According to RPBE at r2SCAN's lattice, oxygen-site carbon adjacent to oxygen-site nitrogen in alpha-Al2O3 in R-3c, rhombohedral (charge +3, C1 symmetry, local vibrational mode: the 2nd highest of 2, shared by the defect's C and N) (remark: its lab check passed, but had no case like this; may lie within the host's longitudinal optical band) has a harmonic wavenumber of 897 cm-1.
According to PBEsol ΔSCF on r2SCAN+rVV10 geometries, a Cl atom (bonded to Zr, and to Al of the surface; one of 2 alike) of intact adsorbed ZrCl4 on bare Al(111) surface (areal coverage of 0.91 per square nanometer) (remark: its lab check passed, but had no case like this) has a core-level Cl 2p3/2 binding energy (from the Fermi level, calibrated to one measured line) of 198.95 eV.
At the CCSD(T) with measured sublimation enthalpies and rev-vdW-DF2's formation energy of the solid level, the reaction NbCp(CO)4(g) + 2/3 Si3H8(g) → NbSi2(s) + 5/3 CH3CCH(g) + 4 CO(g) + 11/6 H2(g) shows a reaction enthalpy at 298 K of 1.83 eV.
At the HSE06 hybrid DFT level, a vacancy of O next to a vacancy of Zr in monoclinic ZrO2 in P21/c (charge -1, spin 1/2, on the O site with 3 Zr at a mean 2.09 Å, about C1 symmetry, nucleus: O with 4 Zr at 2.16 to 2.29 Å, 2.76 Å from the atom with the most spin) (remark: this charge is never the stable one) shows a principal ¹⁷O hyperfine value (smallest in size) of -2.38 MHz, a principal ¹⁷O hyperfine value (middle in size) of -2.42 MHz, a principal ¹⁷O hyperfine value (largest in size) of -13.0 MHz and a core-polarization part of the isotropic ¹⁷O hyperfine coupling of 2.64 MHz.
At the PBEsol on r2SCAN+rVV10 geometries level, the short-circuited TiN(111)/wz-Al0.67Sc0.33N(0001)/TiN(111) heterostructure with each electrode terminated by its N plane (film thickness 8 cation planes, less abundant cation ordered in zigzag chains, rock-salt-structured TiN strained in-plane to match the film, atomically sharp interfaces, single-domain state) (remark: the same calculation in r2SCAN+rVV10 missed its lab check; the electrode is strained by up to 5.6%; includes any change in the interface's bonding) shows a change in the electron barrier on polarization switching (pointing away from the electrode minus toward it) of -0.02 eV.
At the RPBE//rev-vdW-DF2 level, the reaction CHCHCHC* → CHCHCH* + C* on the Si-terminated tetragonal MoSi2(112) surface (remark: not checked against measurements; the surface itself rearranges) shows a reaction energy (each species adsorbed separately) of 1.09 eV.
At the rev-vdW-DF2//r2SCAN+rVV10 level, the reaction MoO2Cl2 → MoO2Cl* + Cl* at a full inhibitor layer of HCOOH (bound by HCOOH → CHO2* + ½ H2; 7.2 per nm²) on pristine Mo(110) (1.54 nm² supercell) (remark: not checked against measurements; the adsorbed precursor is ionized, so this holds only at about one per cell; the top may be a constrained point on the way into the layer) shows an activation barrier (from the adsorbed state) of 1.55 eV.
At the ωB97M-V/SMD//B3LYP-D4 with no outer waters level, [SnCl2(OH)2(H2O)2] dissolved in water (octahedral, S = 0) shows an intrinsic atomic orbital charge on Sn of 1.72 e, a mean intrinsic atomic orbital charge per Cl ligand of -0.49 e, a mean intrinsic atomic orbital charge per water ligand of 0.18 e, a mean intrinsic atomic orbital charge per hydroxide ligand of -0.55 e and an intrinsic atomic orbital charge on the most positive H of 0.445 e.
At the rev-vdW-DF2//r2SCAN+rVV10 level, the reaction RuCpEt(CO)2 → Ru(C5H5)Et(CO)* + CO* (RuCpEt(CO)2 = dicarbonyl(cyclopentadienyl)(ethyl)ruthenium) on pristine Pt(111) (1.07 nm² supercell) (remark: r2SCAN+rVV10 missed its lab check on barriers; its electronic state is in doubt) shows an activation barrier (from the adsorbed state) of 0.35 eV and a transition-state energy (relative to the separated reactants) of -1.79 eV.
According to HSE06 ΔSCF on r2SCAN+rVV10 geometries, an N atom (bonded to 2 C and Si, and to Ga of the surface) of intact adsorbed SiH3(NMe2) on amorphous InGaZnO4 with 6.9 OH groups/nm² (areal coverage of 0.86 per square nanometer) (remark: its lab check passed, but had no case like this; one small patch, and a learned potential made the glass; the surface is metastable, as it has a lower form; partly dissociated, with a bond stretched by over 18%) has a core-level N 1s binding energy (from the vacuum level of the adsorbate-free surface, calibrated to one measured line) of 403.72 eV.
At the HSE06-D3(BJ)//r2SCAN+rVV10 level, the etch reaction 1/2 In2O3(s) + 3 HCl(g) + PMe3(g) → InCl3(PMe3)(g) + 1.5 H2O(g) of bulk In2O3 in Ia-3 (remark: only r2SCAN+rVV10 has a lab check's verdict; the last uptake includes an O atom's return to its site) shows an overall reaction energy per atom removed of -1.91 eV.
According to r2SCAN-D4//PBE0-D3(BJ), the gas-phase reaction CH3CH(CH3)NHCCH → CH3CHCH3 + CHCNH (remark: not checked against measurements) has a reaction enthalpy at 298 K of 234.5 kJ/mol.
According to HSE06 on r2SCAN geometries, an O atom (bonded to 2 In and 2 Zn at 1.99 to 2.19 Å) in In-Ga-Zn oxide (amorphous, 3:1:1 metal atomic ratio) (defect-free quenched configuration #4) (remark: such values missed their lab check; a learned potential made the glass) has a quadrupole coupling C_Q of ¹⁷O of 2.27 MHz.
According to HSE06-D3//r2SCAN+rVV10, CO/a-HfO2 (6.7 F nm⁻²) (0.84 intact molecules per nm²) (remark: not checked against measurements; one small patch, and a learned potential made the glass; the surface is metastable, as it has a lower form) has an adsorption energy (negative if bound) of -0.61 eV.
At the ωB97M-V//ωB97X-D3(BJ) level, the gas-phase dissociative ionization e⁻ + Si(O)MeF → SiOF + CH3⁺ + 2 e⁻ (remark: not checked against measurements) shows a thermochemical threshold energy at 0 K of 13.55 eV.
According to RPBE ΔSCF on r2SCAN+rVV10 geometries, a Si atom (in H3NSi3; bonded to H and N, and to 3 Ir of the surface) of reacted trisilylamine (split into H3NSi3 (on Ir) and 6 × H (on Ir)) on bare Ir(111) surface (areal coverage of 0.98 per square nanometer) (remark: its lab check passed, but had no case like this; other products may be lower) has a core-level Si 2p3/2 binding energy (from the Fermi level, calibrated to one measured line) of 100.19 eV.
According to r2SCAN meta-GGA, the recoil ejection of O from the surface of initially bare TiN(100), then modified (added O: 1.4 per nm²) (kick along the outward normal to the O atom, which has 1 O-Ti bond to the surface and is outermost, 0.71 nm² cell at 0 K) (remark: not checked against measurements) has a frozen-atom removal energy (to take neutral O far away with every atom frozen) of 7.63 eV.
According to rev-vdW-DF2//r2SCAN+rVV10, the reaction [C4H9O3P]H* + MoCl5 → [C4H9O3P]MoCl4* + HCl at a full inhibitor layer of butylphosphonic acid (bound by BuPO3H2 + OH* → PC4H10O3* + H2O; 3.4 per nm²) on amorphous TiO2 with 4.1 OH/nm² (1.46 nm² supercell) (remark: not checked against measurements; from a constrained structure, not a true saddle; one patch of a glass that a learned potential made; the products lie above the transition state) has a transition-state energy (relative to the separated reactants) of -0.22 eV.
According to LAK + defect scattering theory, substitutional N (N_Al) in the off-centre configuration in ZrAl in Cmcm, orthorhombic (remark: not checked against measurements; may depend on the cell's size) has a residual resistivity in the dilute limit (averaged over directions) of 61.4 μΩ cm per at.%.
At the rev-vdW-DF2//r2SCAN+rVV10 level, trisilylamine adsorbed on a free monolayer of MoS2, with one top S in 16 missing (0.72 intact molecules per nm²) (remark: not checked against measurements) shows an adsorption energy (negative if bound) of -0.51 eV.
According to r2SCAN+rVV10, the etch step F2(g) → 2 F (near the surface, with no covalent bond to it), with none of the surface's bonds parted, where F isn't free, but shares its unpaired electron with O, 2.0 Å away (the first reaction of F2 near the Si-O back bond of (*O)SiF3; once the site has reacted with 2 HF) on α-cristobalite SiO2(101) with 4.9 F per nm² (1.63 nm² cell) (remark: this method missed its lab check on barriers; a spin crossing wasn't calculated; another bond may react more easily; its electronic state is in doubt) has an activation barrier (from the adsorbed state) of 0.97 eV, a transition-state energy (relative to the separated reactants) of 0.79 eV, a reverse barrier of 0.09 eV and an overall barrier (largest rise from any state to a later one) of 0.97 eV.
According to DFT (PBEsol), In at the Cu(111)/TiN(111) coincidence interface with Ti-terminated TiN (areal solute density 1/0.66 nm⁻², commensurate 4:3 surface cells, θ = 30°, ε(TiN) = -2.4%, -2.4%) (remark: the same calculation in r2SCAN missed its lab check; an idealized interface, with no sites tried inside the TiN; the conductor would break within itself first) has a Rice-Wang change in the work of separation per solute atom (negative if embrittling) (solute on the TiN fracture surface) of -0.66 eV.
At the a mean-field microkinetic model on optB88-vdW//rev-vdW-DF2 (worse than guessing on published processes) level, thermal-mode ALD of NiSi, step 1 NiCl2, step 2 SiH2I2, on the NiSi(111) growth surface with both Ni and Si in the terminating layer (doses: 10 Pa for 2 s then 100 Pa for 10 s, with 5 s purges) (remark: this model missed its lab check; growth from the precursor alone may be false; some by-products' volatility is assumed; a dose's limit may be the assumed depth at some temperatures) shows a lowest temperature of the ALD window (scanned from 50 to 400 °C) of 175 °C and a highest temperature of the ALD window (scanned from 50 to 400 °C) of 400 °C.
At the PBE0-D3(BJ)/SMD//B3LYP-D4 with no outer waters and a literature proton hydration energy level, the aqueous equilibrium [Hf(OH)5(H2O)]⁻ ⇌ [Hf(OH)6]²⁻ + H⁺ (remark: the same calculation in ωB97M-V/SMD missed its lab check; the method's mean absolute error on like measurements is 4.1 log units) shows a pKa at 25 °C of 15.5.